DFT results

amorphous InGaZnO4 with 6.9 OH per nm², etch step *In + *OH + HF(g) → *In-F + H2O(g) (HF turning OH into H2O, with its F going to In), 1.16 nm² cell | r2SCAN+rVV10 (remark: one patch of a glass that a learned potential made; the surface is metastable, as it has a lower form) | ZPE contribution to the adsorption energy of the unreacted adsorbed state 0.05 eV | zero-point contribution to the reaction energy with reactants and products both at infinite separation 0.00 eV
dissociation of AsO2Cl into AsO2 and Cl in the gas phase | PBE0-D3(BJ)//ωB97X-D3(BJ) (remark: not checked against measurements) | D_0 2.61 eV
Ru(0001) (clean surface), reaction OctSH → C8H17S* + H* (by C-H scission; OctSH = 1-octanethiol), 1.57 nm² cell | RPBE//r2SCAN+rVV10 (remark: not checked against measurements) | annealed-surface reaction energy, separated reactants to adsorbed products 0.09 eV
amorphous SiO2 with 4.1 OH per nm², band of the antisymmetric Si-C stretch of CH3 bonded to Si (mixed with the skeletal bend at Si bonded to two C and two O; rock of CH3 bonded to Si; one mode per cell) at the reacting site after the step O-H* + O-SiMe2(NMe2)* → (O)2SiMe2* + HNMe2 (earlier: SiMe2(NMe2)2 binds at O-H and loses NMe2 as HNMe2), 1.5 nm² cell | r2SCAN+rVV10 (remark: not checked against measurements; one small patch, and a learned potential made the glass; the product may have lower forms) | IR intensity per cell with the field normal to the surface 17 km/mol
Si-N bond breaking by OH⁻(aq) in SiCN modeled as a Si(OH)3-NHSi(CH3)3 cluster, 3 further explicit waters, etchant at 1 mol/L, associative path | ωB97M-V/C-PCM//B3LYP-D4 (remark: this method missed its lab check) | Gibbs energy ΔG of the post-reactive complex relative to the reactants at infinite separation (25 °C) -32.5 kJ/mol
amorphous In-Ga-Zn oxide (In:Ga:Zn = 2:1:1), H atom (neighbours Zn at 1.69 Å (which has 4 O), In at 2.07 Å (5 O); nearest O at 2.32 and 2.45 Å) at interstitial H (charge 0; as H on metal; nearest metals Zn at 1.7 Å, In at 2.1 Å, Zn at 2.6 Å, In at 2.8 Å and In at 3.0 Å) | r2SCAN meta-GGA (remark: a learned potential made the glass; the structure isn't a minimum in HSE06; this form is never the stable one in HSE06) | A_iso(¹H) 561 MHz | A_min(¹H) (hyperfine principal value of smallest magnitude) 559 MHz | ¹H A-tensor principal value (middle by absolute value) 561 MHz | principal value of A(¹H) with the largest magnitude 564 MHz
Rh (space group No. 225), W diffusing by the vacancy mechanism, on Rh's site, paired with a vacancy of Rh | r2SCAN meta-GGA (remark: this method missed its lab check on differences between solutes) | activation energy for diffusion including vacancy formation, thermal equilibrium vacancies 4.18 eV | Q at fixed vacancy concentration 2.34 eV
gas-phase electron-impact dissociative ionization e + TaFCl2 → TaCl2⁺ + F + 2e | ωB97M-V//ωB97X-D3(BJ) (remark: not checked against measurements; a ground state's spin is unsure; spin-contaminated) | thermochemical threshold E_th(0 K) 14.28 eV
oxygen vacancy (V_O) close to the interface between amorphous Al2O3 and amorphous SiO2, 2.1 Å into the amorphous Al2O3 from interface 1, total charge +1, reaction: H in the O vacancy → the vacancy + H on a nearby anion | HISS + transition-state theory with a kT/h prefactor (remark: one path at one site in one model; the products have a lower arrangement; not checked against measurements) | zero-point-corrected log10 of the reverse reaction rate in s⁻¹ at 125 °C 8.3 | zero-point-corrected log10 of the reverse reaction rate in s⁻¹ at 400 °C 10.4
otherwise H-terminated Si0.25Ge0.75(001)-(2×1), band of the symmetric Si-H stretch of SiH3 bonded to Si (2 modes per cell) at the reacting site after the step Si2H6(g) → SiH3* + SiH3* (at the two atoms of one dimer (bare Si and bare Si)), 2.5 nm² cell | DFT (PBEsol) (remark: the product may have lower forms) | intensity-weighted mean harmonic frequency 2123 cm⁻¹
bare NiSi(010), in the setting Pnma, whose b is the shortest axis, Cl atom (in Cl3Ti; bonded to Ti, and to Si of the surface; one of 2 alike) of reacted TiCl4 (split into Cl3Ti (on Ni and Si) and Cl (on Si)), coverage 0.89 per nm² | RPBE ΔSCF on r2SCAN+rVV10 geometries (remark: its lab check passed, but had no case like this; the thin slab distorts; the surface is metastable, as it has a lower form; other products may be lower) | E_B(Cl 2p3/2) (E_F = 0, calibrated to one experimental line) 198.91 eV
Na–La pair (neutral atoms, isolated), lowest electronic state found, relative to the separate atoms | scalar-relativistic Hartree-Fock (remark: not checked against measurements) | pair potential V(r) at r = 0.5 Å 1156.8 eV | pair potential V(r) at r = 0.6 Å 685.0 eV | pair potential V(r) at r = 0.7 Å 418.2 eV | pair potential V(r) at r = 0.8 Å 257.1 eV | pair potential V(r) at r = 0.9 Å 163.5 eV | pair potential V(r) at r = 1 Å 109.0 eV
gaseous [BMe2(OAc)]2 | PBE0-D3(BJ) | B-C bond length (central atom to ligand) 1.595 Å | closest B-O separation between the central atom and its ligands 1.544 Å | longest center-to-ligand B-O distance 1.559 Å | q(B) of the central atom, IAO 0.40 e | Bader charge of the central B atom 2.12 e | d(M···M), M = central atom 3.512 Å
symmetric tilt grain boundary (116)[1-10] of C11b-type WSi2 | r2SCAN meta-GGA (remark: not checked against measurements) | grain boundary energy 1.271 J/m2 | ΔV/A 0.16 Å
gas-phase reaction AlH2Et → AlH + C2H6 | ωB97M-V//PBE0-D3(BJ) (remark: not checked against measurements) | enthalpy change of the reaction at 298 K 98.8 kJ/mol | Gibbs free energy change of the reaction at 298 K and 1 bar 66 kJ/mol | Gibbs free energy change of the reaction at 500 K and 1 bar 43 kJ/mol | Gibbs free energy change of the reaction at 700 K and 1 bar 21 kJ/mol
(111)-oriented CoSi2 with a bare surface ending in the atomic planes Si, Co, Si, surface Co atom (bonded to 7 Si, and to Cl of the adsorbate; 0.5 Å below the adsorbate-free surface's top heavy atom) beside reacted InCl3 (split into Cl2In (on Co and Si) and Cl (on Co and Si)), coverage 0.91 per nm² | PBEsol ΔSCF on r2SCAN+rVV10 geometries (remark: its lab check passed, but had no case like this; other products may be lower) | Co 2p3/2 CLS relative to the substrate component -0.23 eV